Calculated properties

| crystal | case | method | remark | isotropic hyperfine interaction with the indium-115 nucleus [MHz] | principal value of A(¹¹⁵In) with the smallest magnitude [MHz] | ¹¹⁵In A-tensor principal value (middle by absolute value) [MHz] | principal hyperfine parameter Aii of ¹¹⁵In (largest in magnitude) [MHz] |
|---|---|---|---|---|---|---|---|
| low-density amorphous structure of InGaZnO4 at 5.24 grams per cubic centimetre | In atom (neighbours O at 2.05, 2.11, 2.14, 2.16 and 2.48 Å; nearest metal Ga at 3.05 Å; 6.65 Å from the defect) at an O vacancy holding one H (charge 0; as H on metal; the missing O was bonded to 1 In, 1 Ga and 1 Zn; nearest metals Zn at 1.9 Å, In at 2.3 Å, Ga at 3.2 Å, In at 3.7 Å and In at 3.8 Å) | HSE06 on r2SCAN geometries | not checked against measurements; a learned potential made the glass; it may ionize in a larger cell; this method's Ga and In couplings were 30 to 70% too small in two measured radicals; the isotropic part lacks core polarization; this form is never the stable one in HSE06 | 680 | 676 | 677 | 687 |